Calculated properties

| Formula | Space group | Functional | Result |
|---|---|---|---|
| Zn$_{3}$Ho | Pnma | r²SCAN | nearest neighbours (Zn–Zn) 2.54 Å; nearest neighbours (Ho–Zn) 2.95 Å |
| Al$_{3}$CuSc$_{6}$ | P2$_{1}$/m | r²SCAN | nearest neighbours (Sc–Cu) 2.64 Å; nearest neighbours (Sc–Al) 2.86 Å |
| RuCdKCl$_{6}$ | P312 | r2SCAN+rVV10 | nearest neighbours (Ru–Cl) 2.37 Å; nearest neighbours (Cd–Cl) 2.63 Å; nearest neighbours (K–Cl) 3.06 Å |
| C$_{20}$H$_{26}$MnN$_{4}$O$_{12}$S$_{2}$ | P$\bar{1}$ | r2SCAN+rVV10 | nearest neighbours (H–O) 0.97 Å; nearest neighbours (N–H) 1.06 Å; nearest neighbours (H–C) 1.08 Å; nearest neighbours (N–C) 1.34 Å; nearest neighbours (C–C) 1.38 Å; nearest neighbours (O–S) 1.48 Å |
| Au$_{2}$CuLa$_{2}$ | C2/m | r²SCAN | nearest neighbours (Cu–Au) 2.57 Å; nearest neighbours (La–Cu) 3.10 Å |
| KCsSiSeS$_{2}$ | C2/m | r2SCAN+rVV10 | nearest neighbours (Si–S) 2.08 Å; nearest neighbours (Si–Se) 2.22 Å; nearest neighbours (K–S) 3.17 Å; nearest neighbours (Cs–S) 3.51 Å |
| Sn$_{4}$Sr$_{3}$BaO$_{12}$ | Pm | r²SCAN | nearest neighbours (Sn–O) 2.05 Å; nearest neighbours (Sr–O) 2.54 Å; nearest neighbours (Ba–O) 2.67 Å |
| CoTl$_{2}$Cl$_{4}$ | P2$_{1}$/m | r2SCAN+U+rVV10 | nearest neighbours (Co–Cl) 2.25 Å; nearest neighbours (Tl–Cl) 3.12 Å |